{"compound": "dicobalt hexacarbonyl tert-butylacetylene adsorbed on bare bixbyite Y2O3(111)", "system": "coverage 0.52 per nm², intact", "method": "r2SCAN+rVV10", "largest change in Co-Co bond length on adsorption [Å]": 0.054}